DFT results

amorphous InGaZnO4 of low density (4.75 g/cm³), O atom (bonded to 1 In and 2 Ga; 2.60 Å from the defect) at an O vacancy holding one H (charge +1; as H on metal; the missing O was bonded to 1 In and 2 Ga; nearest metals In at 2.0 Å, Ga at 2.7 Å, Ga at 2.9 Å, Zn at 3.2 Å and Zn at 3.3 Å) | HSE06 on r2SCAN geometries (remark: such values missed their lab check; a learned potential made the glass; includes a lasting rearrangement of the glass) | quadrupole coupling C_Q of ¹⁷O 5.76 MHz
Si(111), with one H on each top Si atom, etch step (*Si)GeHCl2 + HF(g) + H2O(g) → *SiH + GeHCl2F(g) + H2O(g) (HF breaking the last Ge-Si back bond, with H2O as the proton's relay), 1.15 nm² cell | r2SCAN+rVV10 | zero-point correction to the activation barrier (from the adsorbed state) -0.07 eV | zero-point correction to the transition-state energy (relative to the separated reactants) 0.09 eV | zero-point correction to the co-adsorption energy of both molecules before reaction 0.16 eV | zero-point correction to the reaction energy (from the separated reactants to the separated products) 0.01 eV
ZB GaAs, complex formed by copper replacing gallium and the hydrogen interstitial, charge-state-specific ground-state geometry | DD-r2SCAN | relaxation volume (charge 0) 5.5 Å³ | slope of the formation energy with tensile biaxial strain in the (001) plane (charge 0, minimum over orientations) -60 meV/% | slope of the formation energy with tensile biaxial strain in the (001) plane (charge 0, maximum over orientations) -14 meV/% | slope of the formation energy with tensile strain under uniaxial stress along [110] (charge 0, minimum over orientations) -40 meV/% | slope of the formation energy with tensile strain under uniaxial stress along [110] (charge 0, maximum over orientations) 18 meV/%
clean (100) facet of TiN, ordered monolayer of the thiol C12H10S (R-SH → RS* + ½ H2, R = biphenyl-4-yl), 4.48 molecules/nm², 2 per cell | optB88-vdW on rev-vdW-DF2 geometries (remark: not checked against measurements) | reaction energy per molecule (from the uncoated surface and the gas, negative if favourable) -2.04 eV
amorphous Al$_{2}$O$_{3}$ surface with an OH density of 7.2 nm⁻², reaction O-H* + MoCl5 → O-MoCl4* + HCl at a full inhibitor layer of iodoethane (bound by EtI + H* → C2H5* + HI; 4.5 per nm²), less one molecule per cell,, cell footprint 1.11 nm², gas pressure set to 10 Pa | transition-state theory on optB88-vdW//r2SCAN+rVV10 (remark: not checked against measurements; one patch of a glass that a learned potential made; the slab has a lower form; with estimated vibrations) | log10 of the net rate per site in s⁻¹, ignoring competing reactions (250 °C) 0.0 | log10 of the net rate per site in s⁻¹, ignoring competing reactions (400 °C) -0.3 | log10 of the net rate per site in s⁻¹, ignoring competing reactions (550 °C) -0.4
HI adsorbed on bare CoSi2(111), ending in a Si-Co-Si trilayer, coverage 0.91 per nm², reacted: split into I (on Co and Si) and H (on Co), 1 I-H bond opened | rev-vdW-DF2 (remark: not checked against measurements; other products may be lower) | reactive adsorption energy from the gas (negative if exothermic) -1.91 eV
adsorbed ruthenium cluster of 6 atoms on clean AlN(10$\bar{1}$0), putative global minimum, unreacted with the surface | HSE06+D3(BJ)//r2SCAN+rVV10 (remark: the same calculation in r2SCAN+rVV10 missed its lab check; a larger cell may hold a lower, longer shape; the program warned about an electronic state; the flat form isn't level) | binding energy per atom against isolated adatoms (positive if bound) 1.32 eV | binding energy per atom against free atoms (positive if bound) 4.28 eV | energy to split into adsorbed clusters of 4 and 2 atoms 2.73 eV
amorphous In-Ga-Zn oxide (In:Ga:Zn = 2:2:1), O atom (of a hydroxyl; neighbours Ga at 1.91 Å (which has 5 O), Zn at 2.08 Å (5 O); H at 0.971 Å; 0.97 Å from the defect) at interstitial H (charge +1; as a hydroxyl; nearest metals Ga at 2.4 Å, Zn at 2.5 Å, Ga at 2.5 Å, Ga at 2.8 Å and In at 2.9 Å), 1 eV broadening, energy scale calibrated to ZnO's measured peak | r2SCAN with half a core hole (remark: not checked against measurements; a learned potential made the glass; includes a lasting rearrangement of the glass) | peak cross-section of the O K-edge absorption (1st of 4 peaks) 1.14 Mb | peak cross-section of the O K-edge absorption (2nd of 4 peaks) 0.83 Mb | peak cross-section of the O K-edge absorption (3rd of 4 peaks) 0.90 Mb | peak cross-section of the O K-edge absorption (4th of 4 peaks) 0.63 Mb
amorphous-phase SiO$_{2}$, one H2 molecule, in the ring of 6 Si and 6 O forming one cell's limiting constriction, whose centre lies 2.3 Å from the nearest atom of the undistorted network, shortest contact 2.42 Å for H···O | r2SCAN+rVV10 (remark: not checked against measurements; a learned potential made the glass) | barrier to permeation (highest point of the easiest path through the glass, relative to the free gas) 0.24 eV | barrier to diffusion (highest point of the easiest path through the glass, relative to the lowest site) 0.38 eV | zero-point correction to the barrier to permeation 0.12 eV
gas-phase DI process e⁻ + MoCl$_{3}$(NH$_{2}$) → 2e⁻ + MoCl$_{3}$⁺ + NH$_{2}$ | CCSD(T)//ωB97X-D3(BJ) (remark: not checked against measurements) | thermochemical threshold energy at 0 K 12.06 eV
CH2C adsorbed on Si-terminated TaSi2(10-12) | r2SCAN+rVV10//rev-vdW-DF2 (remark: the same calculation in rev-vdW-DF2 missed its lab check) | formation energy (against CH4(g) and H2(g)) 2.04 eV
anion dissociation (RhI(CO)$_{2}$⁻ → Rh(CO)$_{2}$ + I⁻, gas phase) | ωB97M-V//ωB97X-D3(BJ) (remark: not checked against measurements) | dissociation energy at 0 K 1.97 eV